DFT results

Y3Ag3Bi4 (I-43d) / r2SCAN+rVV10 / electric field gradient Vzz at Y 1.57 ×10²¹ V/m² / asymmetry parameter η of the Y EFG tensor 0.00 / electric field gradient Vzz at Ag -0.85 ×10²¹ V/m² / asymmetry parameter η of the Ag EFG tensor 0.00 / electric field gradient Vzz at Bi -32.3 ×10²¹ V/m² / asymmetry parameter η of the Bi EFG tensor 0.00
CaPd5B2 (Immm) / r2SCAN / average Bader volume per Ca atom 12.6 Å³ / average Bader volume per Pd atom 17.2 Å³ / average Bader volume per B atom 8.2 Å³
MgRu2Y4Zn (R-3m, #166) / r2SCAN / electric field gradient Vzz at Mg -0.26 ×10²¹ V/m² / asymmetry parameter η of the Mg EFG tensor 0.00 / size of the Mg NMR quadrupolar coupling CQ 1.23 MHz / highest-frequency Mg NQR line 0.369 MHz / electric field gradient Vzz at Ru -0.56 ×10²¹ V/m² / asymmetry parameter η of the Ru EFG tensor 0.00
AlCuMg3PtY3 (P-6, #174) / r2SCAN (remark: metallic, and in good metals electrons carry most of the heat) / Pugh's ratio B/G 2.27 / longitudinal speed of sound 4.53 km s⁻¹ / speed of sound (transverse waves) 2.39 km s⁻¹ / Debye sound velocity vD 2.67 km s⁻¹ / T_Debye 283 K / glass limit of κ_lat 0.66 W/mK
AsAuSb2 (R-3m, #166) / r2SCAN / ħω_p 9.00 eV / rms Fermi velocity ⟨v_F²⟩^(1/2) 13.2 ×10⁵ m/s / resistivity–mean free path product (ρλ) 8.53 ×10⁻¹⁶ Ω m² / minimum plasma energy ħω_p 8.95 eV / highest plasma frequency ωp in any direction 9.11 eV / ρλ product along the best axis 8.49 ×10⁻¹⁶ Ω m²
Ag2BaMg (R-3m, #166) / r2SCAN / volume-normalised absorption cross-section of a small spherical particle in water over 400–700 nm 41 μm²/μm³ / volume-normalised absorption cross-section of a small spherical particle in water over 700–1350 nm 5.8 μm²/μm³
O2Rh (P42/mnm, #136) / r2SCAN / average net Bader charge per Rh atom 1.71 e / average net Bader charge per O atom -0.85 e
C20H12F6O4 (P-1, #2) / r2SCAN+rVV10 / average net Bader charge per C atom 0.38 e / average net Bader charge per H atom 0.10 e / average net Bader charge per O atom -1.18 e / average net Bader charge per F atom -0.68 e